Simulation summary

Crystal, Symmetry, Case, Functional, Remark, Result
SnSi₇C₈, "Cm, No. 8", "uniaxial ε_[001] = -4.5%, ε_⊥ = 0", GFN1-xTB (tight binding), -, conduction-band effective mass 0.61 m0
Nb2Mo4IrPt, Pm, -0.8% uniaxial strain along [010], PW91, -, mean atomic volume 16.2 Å³ per atom
cesium hexafluorosilicate (Cs₂SiF₆), "Fm3̄m, No. 225", "uniaxial ε_[111] = +2%, ε_⊥ = 0", LDA, -, strain energy E_s 0.953 meV/atom; uniaxial stress (tension positive) 0.769 GPa
Mg₄HfTiO₈, "P222₁, No. 17", -, TPSS, doubtful, hole eff. mass (directional harmonic avg.) 1.340 m0